First-principles data

16-formula-unit rock-salt MgO supercell with 2 Sc_Mg and 2 N_O, lowest arrangement found, stress-free, space group Fmmm, pseudocubic axes a ≤ b ≤ c; PBEsol on r2SCAN+rVV10 geometries (remark: not checked against measurements); a-axis Born effective charge averaged over the N atoms: -1.97 e; average N Born charge Z* parallel to b: -2.77 e; site-averaged BEC of N along c: -2.77 e; a-axis Born effective charge averaged over the O atoms: -2.17 e; average O Born charge Z* parallel to b: -2.11 e; site-averaged BEC of O along c: -2.11 e
wurtzite aluminum nitride, Sc_Al–Zr_Al center, charge +1, atom: Sc with 5 N at 2.02 to 2.80 Å, part of the defect; r2SCAN ΔSCF (remark: such values missed their lab check, which had only other elements); Sc 2p core-level binding energy shift relative to substitutional Sc on the Al site in charge state 0: 0.50 eV; initial-state contribution to the Sc 2p core-level shift relative to substitutional Sc on the Al site in charge state 0: 0.53 eV; core-hole screening contribution to the Sc 2p binding-energy shift with respect to substitutional Sc_Al with charge 0: -0.03 eV
single ruthenium atom supported on bare m-HfO2(-111); HSE06+D3(BJ)//r2SCAN+rVV10 (remark: the same calculation in r2SCAN+rVV10 missed its lab check on metal adatoms; the adatom is metastable, as it's lower once it enters or rearranges the surface; D3's coefficients switch near this geometry); E_ad, free-atom reference (negative for exothermic adsorption): -2.640 eV
dissociation of adsorbed SiHCl3 into SiHCl2* and Cl* on the Co/Si-terminated (100) surface of CoSi at a Cl precoverage of 8.5 nm⁻², 1.17 nm² cell; RPBE//rev-vdW-DF2 (remark: not checked against measurements; the surface itself rearranges; the layer rearranges into a higher form than its reference, and a lower one may exist); energy change of the surface reaction, each species adsorbed on its own: 3.57 eV
rutile TiO2 [P42/mnm], Ir on Ti's site, charge -1; DFT-r2SCAN (remark: such values missed their lab check, which had only other elements); initial-state E_B(defective) − E_B(pristine) for Ti 2p, averaged over 2 atoms 2.9 Å from the defect center: -0.17 eV
amorphous phase of In-Ga-Zn-O with 3:2:1 cation stoichiometry, Zn atom (bonded to 4 O and 1 H; to 5 O without the defect; 1.88 Å from the defect) at an O vacancy with one H 3.5 Å away (charge -1; as H on metal; the missing O was bonded to 1 Ga and 3 Zn; the metals nearest to the vacant site are Zn at 1.5 Å, Ga at 1.7 Å, Zn at 2.0 Å, In at 3.3 Å and Ga at 3.5 Å); DFT-r2SCAN (remark: such values missed their lab check; a learned potential made the glass; metals trap two of the electrons, and in HSE06 such forms are almost never as stable as charge +1); ⁶⁷Zn C_Q: -13.8 MHz; quadrupolar asymmetry: 0.78
surface reaction HCOOH* → HCOO* + H* over Ru(10-15) at a Me-amd coverage of 2.4 per nm², 1.69 nm² cell, Me-amd: N,N'-dimethylacetamidinate; harmonic transition-state theory on rev-vdW-DF2 (remark: this method missed its lab check on clean surfaces' barriers; any barrier to entering the layer is left out); log10 γ (reaction probability per gas-phase collision with the surface, no blocking by the layer, 300 °C): 0.0
the reaction Rh(CH2CHCH2)(CO)2* + H* → Rh(CO)2* + CH3CHCH2* on Al/Rh-terminated RhAl(110) precovered with 7.9 H per nm², 1.01 nm² cell; harmonic transition-state theory on optB88-vdW//rev-vdW-DF2 (remark: the same calculation in rev-vdW-DF2 missed its lab check on clean surfaces' barriers; the barrier may be too low, as DFT didn't follow the whole path; DFT didn't follow the whole path; may be too fast, as any rise to the separated fragments isn't counted); log₁₀(k_1/s⁻¹), forward step, per site with θ = 1 for each adsorbed reactant, T = 200 °C: 4.8; log₁₀(k_1/s⁻¹), forward step, per site with θ = 1 for each adsorbed reactant, T = 300 °C: 6.2; log₁₀(k_1/s⁻¹), forward step, per site with θ = 1 for each adsorbed reactant, T = 400 °C: 7.2